Calculated properties

HSE06 predicts that tetragonal Ca₄AuGa (space group P4/mmm) has a V/N of 31 Å^3/atom.

PBEsol gives Sc7GaN8 (space group I4/mmm) a V/N of 11 Å^3/atom.

PBEsol gives triclinic Sc₄La₃BiO₁₂ (space group P1) (+1% equibiaxial strain in (001)) a V/N of 13 Å^3/atom.

r2SCAN+rVV10 predicts that monoclinic WNi₂Pd₂ (space group Cm) has a V/N of 13 Å^3/atom.

optB86b-vdW gives trigonal GeSn₆C (space group P3m1) a V/N of 29 Å^3/atom.

HSE06+D3(BJ) gives Hf3S2Se3Te (space group P3m1) (-2.4% biaxial strain in the (0001) plane) a V/N of 23 Å^3/atom.

GFN1-xTB (tight binding) gives trigonal In₇AlN₈ (space group P3m1) a V/N of 17 Å^3/atom.

PET-OMAD-S (machine-learned potential) gives trigonal Al₃NPAs (space group P3m1) (uniaxially strained by -1% along [11̄00]) a V/N of 17 Å^3/atom.

r2SCAN+rVV10 gives cubic Ba₂GaTaO₆ (space group Fm3̄m) a V/N of 13 Å^3/atom.

HSE06 gives trigonal Ga₃Al₂BAs₆ (space group P3m1) (+1.6% equibiaxial strain in (0001)) a V/N of 22 Å^3/atom.

HSE06 predicts that rhombohedral GeSi₇C₂ (space group R3m) has a V/N of 16 Å^3/atom.

r2SCAN predicts that Ba4LiZn3Ge4 (space group I-42m) has a V/N of 27 Å^3/atom.